Simulation summary

the gas-phase dissociative ionization e⁻ + SiH2Cl2 → SiH2Cl⁺ + Cl + 2 e⁻ was studied in ωB97M-V//ωB97X-D3(BJ) (remark: not checked against measurements), where its E_th (thermochemical, 0 K) equals 12.53 eV.